Calculated properties

When La3CuO (Pnma) is calculated with DFT (r2SCAN), the unscreened plasma energy of free electrons is 2.07 eV, the least unscreened plasma energy over polarisations is 1.89 eV, the lowest plasmon is 7.73 eV, the plasmonic quality −ε1/ε2 at 633 nm is 0.65, the sunlight absorbed by an opaque piece is 39 % and the daylight through a 10 nm film is 34 %. When PdTeS (C2/m) is calculated with DFT (r2SCAN), the unscreened plasma energy of free electrons is 4.53 eV, the least unscreened plasma energy over polarisations is 1.50 eV, the lowest plasmon is 18.44 eV, the plasmonic quality −ε1/ε2 at 633 nm is 0.18, the sunlight absorbed by an opaque piece is 39 % and the daylight through a 10 nm film is 32 %. When tetragonal MgPd2In (P4/mmm) is calculated with DFT (r2SCAN), the unscreened plasma energy of free electrons is 7.73 eV, the least unscreened plasma energy over polarisations is 7.31 eV, the lowest plasmon is 11.49 eV, the plasmonic quality −ε1/ε2 at 633 nm is 1.5, the sunlight absorbed by an opaque piece is 26 % and the daylight through a 10 nm film is 54 %. When tetragonal MgIr4Sn6 (I-42m) is calculated with DFT (r2SCAN), the unscreened plasma energy of free electrons is 3.02 eV, the least unscreened plasma energy over polarisations is 1.86 eV, the lowest plasmon is 16.84 eV, the sunlight absorbed by an opaque piece is 56 %, the daylight through a 10 nm film is 29 % and the width of hyperbolic range is 0.11 eV. We ran DFT (r2SCAN) on orthorhombic Ru2PdGa3 (Cmmm) and found that its unscreened plasma energy of free electrons is 4.74 eV, its least unscreened plasma energy over polarisations is 4.01 eV, its lowest plasmon is 19.22 eV, its sunlight absorbed by an opaque piece is 48 %, its daylight through a 10 nm film is 24 % and its width of hyperbolic range is 0.00 eV. We ran DFT (r2SCAN) on CaPdAgSn (F-43m) and found that its unscreened plasma energy of free electrons is 5.72 eV, its lowest plasmon is 12.08 eV, its plasmonic quality −ε1/ε2 at 633 nm is 0.11, its sunlight absorbed by an opaque piece is 38 %, its daylight through a 10 nm film is 27 % and its mean interband ε2 from 800 to 2500 nm is 12. We ran DFT (r2SCAN) on tetragonal ScTiGa (P4/nmm) and found that its unscreened plasma energy of free electrons is 3.10 eV, its least unscreened plasma energy over polarisations is 1.69 eV, its lowest plasmon is 15.06 eV, its plasmonic quality −ε1/ε2 at 633 nm is 0.27, its sunlight absorbed by an opaque piece is 44 % and its daylight through a 10 nm film is 33 %. We ran DFT (r2SCAN) on tetragonal Mn2Fe (I4/mmm) and found that its unscreened plasma energy of free electrons is 3.25 eV, its least unscreened plasma energy over polarisations is 0.78 eV, its lowest plasmon is 15.86 eV, its sunlight absorbed by an opaque piece is 39 %, its daylight through a 10 nm film is 18 % and its width of hyperbolic range is 0.00 eV. When cubic LiCu2Si (Fm-3m) is calculated with DFT (r2SCAN), the unscreened plasma energy of free electrons is 7.76 eV, the lowest plasmon is 2.10 eV, the width of clear window above plasmon is 0.00 eV, the plasmonic quality −ε1/ε2 at 633 nm is 1.7, the sunlight absorbed by an opaque piece is 30 % and the daylight through a 10 nm film is 71 %. We ran DFT (r2SCAN) on TaMo3BeB3 (Amm2) and found that its unscreened plasma energy of free electrons is 5.37 eV, its least unscreened plasma energy over polarisations is 4.79 eV, its sunlight absorbed by an opaque piece is 41 %, its daylight through a 10 nm film is 25 %, its width of hyperbolic range is 0.00 eV and its mean interband ε2 from 800 to 2500 nm is 34. We ran DFT (r2SCAN) on cubic Ta6RhPd (Pm-3) and found that its unscreened plasma energy of free electrons is 2.93 eV, its lowest plasmon is 20.97 eV, its plasmonic quality −ε1/ε2 at 633 nm is 0.05, its sunlight absorbed by an opaque piece is 34 %, its daylight through a 10 nm film is 11 % and its mean interband ε2 from 800 to 2500 nm is 60. We ran DFT (r2SCAN) on ZnGa15 (P-6m2) and found that its unscreened plasma energy of free electrons is 8.64 eV, its least unscreened plasma energy over polarisations is 8.20 eV, its lowest plasmon is 13.51 eV, its plasmonic quality −ε1/ε2 at 633 nm is 1.7, its sunlight absorbed by an opaque piece is 10 % and its daylight through a 10 nm film is 9 %. When LaIrZn2 (Cmcm) is calculated with DFT (r2SCAN), the unscreened plasma energy of free electrons is 3.97 eV, the least unscreened plasma energy over polarisations is 2.56 eV, the lowest plasmon is 13.14 eV, the plasmonic quality −ε1/ε2 at 633 nm is 0.11, the sunlight absorbed by an opaque piece is 43 % and the daylight through a 10 nm film is 27 %. When tetragonal CaPt2GaGe (P4/nmm) is calculated with DFT (r2SCAN), the unscreened plasma energy of free electrons is 4.17 eV, the least unscreened plasma energy over polarisations is 2.93 eV, the lowest plasmon is 13.74 eV, the plasmonic quality −ε1/ε2 at 633 nm is 0.84, the sunlight absorbed by an opaque piece is 33 % and the daylight through a 10 nm film is 31 %. When orthorhombic Ca4GaSnN2 (Amm2) is calculated with DFT (r2SCAN), the unscreened plasma energy of free electrons is 3.32 eV, the least unscreened plasma energy over polarisations is 0.34 eV, the lowest plasmon is 11.67 eV, the sunlight absorbed by an opaque piece is 52 %, the daylight through a 10 nm film is 44 % and the width of hyperbolic range is 1.79 eV. When monoclinic BiSb (P2/m) is calculated with r²SCAN+rVV10, the unscreened plasma energy of free electrons is 1.97 eV, the least unscreened plasma energy over polarisations is 1.83 eV, the lowest plasmon is 14.48 eV, the plasmonic quality −ε1/ε2 at 633 nm is 0.17, the sunlight absorbed by an opaque piece is 30 % and the daylight through a 10 nm film is 9 %. We ran DFT (r2SCAN) on orthorhombic TaZnAl (Amm2) and found that its unscreened plasma energy of free electrons is 2.80 eV, its least unscreened plasma energy over polarisations is 2.53 eV, its lowest plasmon is 18.15 eV, its sunlight absorbed by an opaque piece is 45 %, its daylight through a 10 nm film is 20 % and its width of hyperbolic range is 0.00 eV. We ran DFT (r2SCAN) on tetragonal La2Pd4GaSi3 (P-4m2) and found that its unscreened plasma energy of free electrons is 4.32 eV, its least unscreened plasma energy over polarisations is 2.92 eV, its lowest plasmon is 13.89 eV, its plasmonic quality −ε1/ε2 at 633 nm is 0.33, its sunlight absorbed by an opaque piece is 39 % and its daylight through a 10 nm film is 38 %. We ran DFT (r2SCAN) on tetragonal FeCo5Al4 (P4/mmm) and found that its unscreened plasma energy of free electrons is 3.76 eV, its least unscreened plasma energy over polarisations is 2.86 eV, its lowest plasmon is 18.62 eV, its sunlight absorbed by an opaque piece is 46 %, its daylight through a 10 nm film is 24 % and its width of hyperbolic range is 0.00 eV. We ran DFT (r2SCAN) on orthorhombic Ca2RuPtSn4 (Amm2) and found that its unscreened plasma energy of free electrons is 3.68 eV, its least unscreened plasma energy over polarisations is 3.15 eV, its lowest plasmon is 14.57 eV, its sunlight absorbed by an opaque piece is 46 %, its daylight through a 10 nm film is 26 % and its width of hyperbolic range is 0.00 eV. We ran DFT (r2SCAN) on tetragonal TiV2Rh9 (P4/mmm) and found that its unscreened plasma energy of free electrons is 5.46 eV, its least unscreened plasma energy over polarisations is 5.21 eV, its lowest plasmon is 9.48 eV, its plasmonic quality −ε1/ε2 at 633 nm is 0.04, its sunlight absorbed by an opaque piece is 29 % and its daylight through a 10 nm film is 5 %. When trigonal Sc10Ge6C (P-31m) is calculated with DFT (r2SCAN), the unscreened plasma energy of free electrons is 1.81 eV, the least unscreened plasma energy over polarisations is 1.59 eV, the lowest plasmon is 15.82 eV, the sunlight absorbed by an opaque piece is 52 %, the daylight through a 10 nm film is 27 % and the width of hyperbolic range is 0.00 eV. We ran DFT (r2SCAN) on cubic NbZn7 (Fm-3m) and found that its unscreened plasma energy of free electrons is 5.10 eV, its lowest plasmon is 13.50 eV, its sunlight absorbed by an opaque piece is 43 %, its daylight through a 10 nm film is 27 % and its mean interband ε2 from 800 to 2500 nm is 29. When MoCrRuPt (Pmmm) is calculated with DFT (r2SCAN), the unscreened plasma energy of free electrons is 5.89 eV, the least unscreened plasma energy over polarisations is 5.50 eV, the lowest plasmon is 12.73 eV, the plasmonic quality −ε1/ε2 at 633 nm is 0.01, the sunlight absorbed by an opaque piece is 34 % and the daylight through a 10 nm film is 10 %.